Calculated properties

compound & space group & functional & result \\
\hline
RuTeSe(2 1 0) & P2_13 & r2SCAN+rVV10 & surface energy 1.50 J/m2 \\
Ba35ZnO36 (barium zinc oxide) & Cm & r2SCAN0 & calculated band gap 4.90 eV \\